Calculated properties

Q: What does r²SCAN give for an O atom (bonded to 1 In and 2 Ga; 3.59 Å from the defect) at interstitial H (charge -1; as H on metal; nearest metals Zn at 1.7 Å, Ga at 1.7 Å, Zn at 2.9 Å, Zn at 3.0 Å and In at 3.3 Å) in amorphous indium gallium zinc oxide with an atomic ratio of In:Ga:Zn = 1:1:2 (remark: such values missed their lab check; a learned potential made the glass; usually not the lowest form at this charge; includes a lasting rearrangement of the glass; the sign means little, as η is near 1)?
A: The ¹⁷O NMR quadrupolar coupling parameter C_Q is 3.89 MHz and the quadrupole asymmetry parameter η is 0.95.

Task: estimate the LAK on r2SCAN geometries result for an O atom (bonded to 1 In and 3 Zn; 3.22 Å from the defect) at interstitial H (charge +1; as a hydroxyl; nearest metals Zn at 2.4 Å, In at 2.6 Å, Zn at 2.6 Å, Zn at 2.8 Å and In at 2.9 Å) in amorphous InGaZnO4 of low density (5.24 g/cm³) (remark: such values missed their lab check; a learned potential made the glass).
Answer: ¹⁷O NMR quadrupolar coupling parameter C_Q 1.72 MHz

Q: What does HSE06 on r2SCAN geometries give for an O atom (bonded to 1 Ga and 2 Zn; 2.60 Å from the defect) at interstitial H (charge -1; as H on metal; nearest metals Ga at 1.6 Å, Zn at 1.9 Å, Zn at 2.6 Å, Ga at 2.7 Å and Ga at 3.1 Å) in amorphous indium gallium zinc oxide with an atomic ratio of In:Ga:Zn = 1:3:6 (remark: such values missed their lab check; a learned potential made the glass; usually not the lowest form at this charge)?
A: The ¹⁷O NMR quadrupolar coupling parameter C_Q is 3.24 MHz.

Q: What does HSE06 on r2SCAN geometries give for an O atom (bonded to 3 In and 1 Zn; 3.78 Å from the defect) at an O vacancy holding one H (charge +1; as H on metal; the missing O was bonded to 1 In, 1 Ga and 1 Zn; nearest metals Ga at 1.8 Å, In at 2.3 Å, Zn at 2.6 Å, Ga at 3.3 Å and Zn at 3.5 Å) in amorphous indium gallium zinc oxide with an atomic ratio of In:Ga:Zn = 2:1:1 (remark: such values missed their lab check; a learned potential made the glass)?
A: The ¹⁷O NMR quadrupolar coupling parameter C_Q is -3.28 MHz.

Q: What does r2SCAN with semicore states give for an O atom (bonded to 3 Ga at 1.86 to 1.98 Å) in amorphous In-Ga-Zn oxide (In:Ga:Zn = 2:2:1) (defect-free, quenched sample 8) (remark: such values missed their lab check; a learned potential made the glass)?
A: The ¹⁷O NMR quadrupolar coupling parameter C_Q is 4.50 MHz.

Task: estimate the HSE06 on r2SCAN geometries result for an O atom (bonded to 2 In; 3.81 Å from the defect) at an O vacancy (charge 0; the missing O was bonded to 3 In; nearest metals In at 1.8 Å, In at 2.0 Å, In at 2.0 Å, Ga at 3.2 Å and In at 3.6 Å) in amorphous In-Ga oxide (In:Ga = 1:1) (remark: such values missed their lab check; a learned potential made the glass).
Answer: ¹⁷O NMR quadrupolar coupling parameter C_Q 6.13 MHz

Task: estimate the r2SCAN with semicore states result for an O atom (bonded to 1 In and 2 Ga at 1.83 to 2.17 Å) in a-InGaO (In:Ga = 1:2) (defect-free quenched configuration #2) (remark: such values missed their lab check; a learned potential made the glass).
Answer: ¹⁷O NMR quadrupolar coupling parameter C_Q 4.94 MHz

Task: estimate the r2SCAN with semicore states result for an O atom (bonded to 2 In, 1 Ga and 1 Zn at 1.88 to 2.29 Å) in amorphous indium gallium zinc oxide with an atomic ratio of In:Ga:Zn = 2:1:2 (defect-free quenched configuration #4) (remark: such values missed their lab check; a learned potential made the glass).
Answer: ¹⁷O NMR quadrupolar coupling parameter C_Q 2.33 MHz

Task: estimate the HSE06 on r2SCAN geometries result for an O atom (bonded to 1 In and 3 Zn at 1.94 to 2.14 Å) in amorphous indium gallium zinc oxide with an atomic ratio of In:Ga:Zn = 1:1:4 (defect-free quenched configuration #4) (remark: such values missed their lab check; a learned potential made the glass).
Answer: ¹⁷O NMR quadrupolar coupling parameter C_Q 3.19 MHz

Q: What does LAK on r2SCAN geometries give for an O atom (bonded to 2 In and 1 Ga; 2.89 Å from the defect) at interstitial H (charge +1; as a hydroxyl; nearest metals In at 2.7 Å, In at 2.8 Å, In at 2.8 Å, Ga at 3.0 Å and In at 3.2 Å) in a-InGaO (In:Ga = 3:1) (remark: such values missed their lab check; a learned potential made the glass; includes a lasting rearrangement of the glass)?
A: The ¹⁷O NMR quadrupolar coupling parameter C_Q is 5.45 MHz.

Task: estimate the LAK on r2SCAN geometries result for an O atom (bonded to 2 In and 2 Ga; 2.84 Å from the defect) at an O vacancy holding one H (charge +1; as H on metal; the missing O was bonded to 3 In; nearest metals In at 2.1 Å, In at 2.1 Å, In at 2.1 Å, Ga at 3.5 Å and In at 3.8 Å) in amorphous indium gallium zinc oxide with an atomic ratio of In:Ga:Zn = 3:1:1 (remark: such values missed their lab check; a learned potential made the glass).
Answer: ¹⁷O NMR quadrupolar coupling parameter C_Q 4.11 MHz

Q: What does r2SCAN with semicore states give for an O atom (bonded to 4 In at 2.16 to 2.35 Å) in amorphous indium gallium zinc oxide with an atomic ratio of In:Ga:Zn = 5:1:3 (defect-free quenched configuration #1) (remark: such values missed their lab check; a learned potential made the glass)?
A: The ¹⁷O NMR quadrupolar coupling parameter C_Q is -2.31 MHz.

Task: estimate the HSE06 on r2SCAN geometries result for an O atom (bonded to 2 In and 2 Zn; 2.70 Å from the defect) at interstitial H (charge -1; as H on metal; nearest metals Zn at 1.8 Å, In at 1.9 Å, Zn at 3.0 Å, Zn at 3.1 Å and In at 3.2 Å) in amorphous indium gallium zinc oxide with an atomic ratio of In:Ga:Zn = 4:2:3 (remark: such values missed their lab check; a learned potential made the glass; usually not the lowest form at this charge).
Answer: ¹⁷O NMR quadrupolar coupling parameter C_Q -1.45 MHz

Task: estimate the r²SCAN result for an O atom (bonded to 2 In and 2 Zn at 1.92 to 2.48 Å) in amorphous indium gallium zinc oxide with an atomic ratio of In:Ga:Zn = 2:1:3 (defect-free quenched configuration #2) (remark: such values missed their lab check; a learned potential made the glass).
Answer: ¹⁷O NMR quadrupolar coupling parameter C_Q 3.46 MHz and quadrupole asymmetry parameter η 0.07

Task: estimate the LAK on r2SCAN geometries result for an O atom (bonded to 1 In, 1 Ga and 1 Zn at 1.87 to 2.09 Å) in amorphous indium gallium zinc oxide with an atomic ratio of In:Ga:Zn = 3:1:2 (defect-free quenched configuration #5) (remark: such values missed their lab check; a learned potential made the glass).
Answer: ¹⁷O NMR quadrupolar coupling parameter C_Q 3.46 MHz

Task: estimate the LAK on r2SCAN geometries result for an O atom (bonded to 2 Ga and 2 Zn; 3.98 Å from the defect) at an O vacancy holding two H (charge +2; as one H on metal and a hydroxyl; the missing O was bonded to 1 In, 1 Ga and 2 Zn; nearest metals Ga at 1.7 Å, Zn at 2.1 Å, Zn at 2.3 Å, In at 2.8 Å and Ga at 3.5 Å) in amorphous indium gallium zinc oxide with an atomic ratio of In:Ga:Zn = 1:3:2 (remark: such values missed their lab check; a learned potential made the glass).
Answer: ¹⁷O NMR quadrupolar coupling parameter C_Q 1.29 MHz